{"formula": "(113) In8CuMg2 surface", "sg": "P4/mmm, #123", "xc": "r2SCAN", "workfunction [eV]": 3.93}
{"formula": "(110) Rh5Sc3B2 surface", "sg": "P4/mbm, #127", "xc": "r2SCAN", "workfunction [eV]": 3.50}
{"formula": "(001) Ni3Th surface", "sg": "Pmma, #51", "case": "spin-unpolarized", "xc": "r2SCAN+rVV10", "workfunction [eV]": 3.66}
{"formula": "K4Sc14S21", "sg": "C2/m", "case": "(13-5) surface", "xc": "r2SCAN", "workfunction [eV]": 3.31}